HfNb2CN2 [C2/m] / PBEsol / density of states within about 0.4 eV of the Fermi level 0.330 states/eV per atom / energy relative to the Immm order -23.89 meV/atom
rutile VO2 [P42/mnm], no spin / PBE / density of states within about 0.4 eV of the Fermi level 0.753 states/eV per atom
Mo3ReS8 [P-6m2] / r2SCAN+D3(BJ)-ATM / density of states within about 0.4 eV of the Fermi level 0.205 states/eV per atom / spin polarisation near the Fermi level 44.81 % / largest spin moment on one atom 0.560 μB
ordered VS1.5Te0.5 [P3m1] / vdW-DF-cx / density of states within about 0.4 eV of the Fermi level 0.669 states/eV per atom / spin polarisation near the Fermi level -19.22 % / largest spin moment on one atom 0.696 μB
Y5Si3C [P63/mcm], +2.4% uniaxial strain along [1-100] / PBE (remark: doubtful: the average over energy may be far from the value at the Fermi level itself, and can even change the other way) / density of states within about 0.4 eV of the Fermi level 0.577 states/eV per atom
PbRu3O8 [Cmmm] / PBE / density of states within about 0.4 eV of the Fermi level 0.620 states/eV per atom
Zr2SbSi3 [C2/m], in the unit cell of Zr2GeSi3 / PBE / density of states within about 0.4 eV of the Fermi level 0.409 states/eV per atom
ordered CoGe0.5Si0.5 [P2_1], under uniaxial strain of -0.5% in the [001] direction / revPBE / density of states within about 0.4 eV of the Fermi level 0.439 states/eV per atom
Li9Ge4 [P63/mmc] / RPBE / density of states within about 0.4 eV of the Fermi level 0.205 states/eV per atom
Sb4GaAlAs6 [P3m1] / r2SCAN (remark: doubtful: it relaxed to a cell whose proportions differ from the given one's by over 8%) / density of states within about 0.4 eV of the Fermi level 0.250 states/eV per atom
Ti2NbVSi8 [C222], shear strain of +2.25% between the [010] and [100] directions / PBEsol / density of states within about 0.4 eV of the Fermi level 0.317 states/eV per atom / energy relative to the unstrained cell 2.046 meV/atom / shear stress 2.120 GPa
Zr3NbN4 [Imma] / r2SCAN / density of states within about 0.4 eV of the Fermi level 0.389 states/eV per atom / energy relative to the P4/mmm order 0.708 meV/atom
ordered TaW0.5Mo0.5Al6 [Pmmm] / PBEsol (remark: doubtful) / density of states within about 0.4 eV of the Fermi level 0.373 states/eV per atom
TaW2SnS8 [Pmm2] / rev-vdW-DF2 / density of states within about 0.4 eV of the Fermi level 0.349 states/eV per atom
ordered Ta0.5Nb0.5C [P-6], -1.2% biaxial strain parallel to (0001) / vdW-DF-cx / density of states within about 0.4 eV of the Fermi level 0.475 states/eV per atom
MgMn4O8 [R-3m], spins alternating (11-20) planes / PBE (remark: doubtful) / density of states within about 0.4 eV of the Fermi level 0.391 states/eV per atom / spin polarisation near the Fermi level 41.35 %
ordered W0.125Mo0.875N [P-6m2], uniaxial strain ∥ [1-100]: -3%, transverse dimensions constant / r2SCAN (remark: doubtful: the average over energy may be far from the value at the Fermi level itself, and can even change the other way) / density of states within about 0.4 eV of the Fermi level 0.346 states/eV per atom
Ta3Nb4VN8 [Cm], -1.2% biaxial strain parallel to (001) / r2SCAN / density of states within about 0.4 eV of the Fermi level 0.089 states/eV per atom / energy relative to the unstrained cell 7.066 meV/atom / mean in-plane stress, positive in tension -9.352 GPa
Nb5P6 [P6_3/mcm] / PBEsol / density of states within about 0.4 eV of the Fermi level 0.474 states/eV per atom
Ba3ZrNb2O9 [Cmmm] / TPSS / density of states within about 0.4 eV of the Fermi level 0.203 states/eV per atom
Au4Al5Sn3 [P-42m], in the unit cell of Au4Al5Ga3 / r2SCAN+SOC / density of states within about 0.4 eV of the Fermi level 0.252 states/eV per atom
W5MoN6 [Pmm2] / PW91 / density of states within about 0.4 eV of the Fermi level 0.494 states/eV per atom
ZrTe2 [P6_3/mmc] / r2SCAN+rVV10 / density of states within about 0.4 eV of the Fermi level 0.292 states/eV per atom / energy relative to the Cmce structure 103.5 meV/atom
HfMoSi [Pnma] / PBE / density of states within about 0.4 eV of the Fermi level 0.432 states/eV per atom